Simulation summary

C20H28N2O4 [P-1] by r2SCAN+rVV10 -> calculated minimum vertical gap between the valence and conduction bands 2.93 eV